CaTl2Br4(100) surface in C2/m, 6.1 Å thin film
functional: LDA
IP: 6.56 eV

Rb4IrO4(100) surface in I4/m, 8.2 Å thin film
functional: HSE06
remark: not the ground state
IP: 2.22 eV

ZrSeHI in R3m, ultrathin sheet, 1-layer-thick film
functional: HSE12s
remark: doubtful
IP: 5.06 eV

KPb2C2O6F in P63/mmc, ultrathin sheet, 2L
functional: TASK
IP: 5.26 eV

ScTeI in Pmmn, sheet, 1 layer
functional: r2SCAN+D3(BJ)
IP: 5.48 eV

SnGe in P21, (100) surface, 12.6 Å film, hydrogen-capped
functional: r2SCAN+D3(BJ)-ATM
IP: 4.93 eV

BiSbSe2Te in R3m, sheet, 2 layers
functional: LDA
IP: 5.64 eV

NaAlP2Se6 in C2, ultrathin sheet, 1-layer-thick film
functional: HSE06+D3
IP: 6.78 eV